First-principles data

- CsLiMnTe2 (I-4m2), -0.8% biaxial strain in the (001) plane: HSEsol (remark: not the ground state; without LO-TO splitting) highest Γ-point phonon frequency 324 cm⁻¹
- monoclinic SnInAgMg (Cm): DFT-PBEsol DOS within ~0.2 eV of E_F 0.351 states/eV per atom, mean carrier speed at the Fermi energy 6.567 10⁵ m/s, polarization-averaged intraband plasma energy 5.096 eV, orientationally averaged ρλ figure of merit 16.66 10⁻¹⁶ Ω m²
- tetragonal AuCs3I2 (I4/mmm): HISS+SOC (remark: without LO-TO splitting) highest Γ-point phonon frequency 66 cm⁻¹
- orthorhombic SrBaBr2I2 (Imma): TASK harmonic average of the effective mass of holes over crystal directions 1.174 m_0
- trigonal InLaSi2 (P-3m1): HSE12 DOS within ~0.4 eV of E_F 0.222 states/eV per atom
- trigonal Zn5MgO6 (P-3m1): WC theoretical smallest direct gap 1.293 eV
- YGaF6 (R-3), on the lattice of InGaF6: RS-DDH+SOC theoretical energy band gap 12.26 eV
- orthorhombic Al5TaTi2 (Pmm2): MACE-MPA-0 (machine-learned potential) formation energy per atom -0.35 eV per atom
- trigonal La2CF2 (P-3m1): DFT-r2SCAN (remark: without LO-TO splitting) highest Γ-point phonon frequency 470 cm⁻¹
- alpha-tin monosulfide (Pnma), biaxial ε_∥ = +1.5%, (001) plane: DFT-PBEsol lowest ω_opt(Γ) (< 0 if imaginary) 34.41 cm⁻¹
- 2Ha-tantalum diselenide, uniaxial strain ε = +1.6% along [1-100]: DFT (LDA) DOS within ~0.2 eV of E_F 0.844 states/eV per atom
- I2BrF (C2/m): TPSS (remark: doubtful: it includes the strain energy of another functional's geometry) mixing enthalpy with respect to Cmcm IBr and Cmcm IF -14.38 meV/atom
- Cr3Fe3Ir2N2 (Fmmm): DFT-r2SCAN (remark: doubtful: the run may have ended in a false, metastable or unconverged electronic or spin state) formation energy per atom -0.09 eV per atom
- TaNb2HfN4 (Pmm2): TM atomic volume 11.0 A^3/atom
- AgZnScSe3 (Cm): DFT-HSE06 atomic volume 26.3 A^3/atom
- monoclinic MgAs2S6 (C2/m): DFT-r2SCAN (remark: doubtful: it relaxed to a cell whose proportions differ from the given one's by over 8%) lowest ω_opt(Γ) (< 0 if imaginary) -62.58 cm⁻¹
- tetragonal BeBa3N2S (P4/mmm): HISS+SOC atomic volume 24.1 A^3/atom
- monoclinic InCdAgSe3 (Cm): DFT-PBEsol (remark: without LO-TO splitting) highest Γ-point phonon frequency 217 cm⁻¹
- tetragonal BiCa4Te2Br (I4/mmm), at a pressure of 2 GPa: DFT-HSE06 atomic volume 30.8 A^3/atom
- Ba2Mg3Al (R-3m): HISS DOS within ~0.2 eV of E_F 0.728 states/eV per atom
- cubic CrMgBa2O6 (Fm-3m): DFT-r2SCAN (remark: without LO-TO splitting) highest Γ-point phonon frequency 721 cm⁻¹
- Ga2TeSe (P4mm): optB88-vdW lowest ω_opt(Γ) (< 0 if imaginary) 49.79 cm⁻¹
- chalcopyrite cadmium tin arsenide (I-42d), biaxial ε_∥ = +1.6%, (110) plane: N12 lowest ω_opt(Γ) (< 0 if imaginary) 45.54 cm⁻¹
- rhombohedral Ge7Si3 (R3m): DFT-HSE06 electron effective mass m* 0.23 m_0
- hexagonal Cu3Y3SiGe2 (P-62m): DFT (LDA) formation energy per atom -0.71 eV per atom
- CaTi2Ir2 (I4/mmm): DFT-PBEsol elastic stiffness constant C33 221.8 GPa, elastic stiffness constant C44 37.91 GPa, polarization-averaged intraband plasma energy 3.333 eV, in-plane Drude plasma frequency 3.139 eV, Drude plasma energy ħω_p along the c axis 3.689 eV, orientationally averaged ρλ figure of merit 15.43 10⁻¹⁶ Ω m²
- tetragonal Cd5SSe4 (I-4): DFT-HSE06 theoretical smallest direct gap 1.613 eV
- rhombohedral YNaSSe (R3m): DFT-HSE06 theoretical smallest direct gap 3.802 eV
- BeSiN2 (I-42d): DFT-HSE06 theoretical energy band gap 6.26 eV
- monoclinic SnSiS2Se2 (C2): DFT-PBEsol (remark: doubtful) electron effective mass m* 0.31 m_0
- rhombohedral Ga5N2As2Sb (R3m), biaxial ε_∥ = +2%, (0001) plane: DFT-r2SCAN lowest ω_opt(Γ) (< 0 if imaginary) 40.31 cm⁻¹
- cubic ZnCdTl2F6 (Fm-3m): evGW0@r2SCAN theoretical smallest direct gap 7.203 eV